Calculated properties

PET-OMat-S (machine-learned potential) gives Mg2Zn2Se3Te (space group P3m1) (at the lattice parameters of Cd2Zn2Se3Te) a bulk modulus B of 36 GPa.

DFT (r2SCAN) gives Ga5AlN6 (space group Pmm2) a Voigt–Reuss–Hill shear modulus of 114.6 GPa, an isotropic Young's modulus in the Voigt–Reuss–Hill (VRH) scheme of 288.5 GPa, a ν (Hill average) of 0.258, a hardness (Vickers, empirical estimate) of 17.31 GPa and a polycrystalline P-wave velocity of 7.890 km s⁻¹.

DFT-PBEsol predicts that Mg2HgCdSe4 (space group P3m1) has a calculated band-gap energy of 0.56 eV.

DFT (r2SCAN) gives K2InBiI6 (space group R3) (remark: without LO-TO splitting) an ω_max(Γ) of 107 cm⁻¹.

DFT (r2SCAN) gives InPS (space group C2/m) a calculated direct gap E_g,dir of 1.192 eV.

DFT (r2SCAN) gives Ga4NAs3 (space group Cm) (at a pressure of 10 GPa) a mean density of states in a window of roughly ±0.2 eV centred on E_F of 0.023 states/eV per atom.

AM05 predicts that BaCdPt (space group P4/nmm) (+2.4% biaxial (001) strain at constant perpendicular cell length) has a mean density of states in a window of roughly ±0.2 eV centred on E_F of 0.315 states/eV per atom.

MN15-L gives TaW2BC (space group Pmc2_1) a mean density of states in a window of roughly ±0.2 eV centred on E_F of 0.453 states/eV per atom.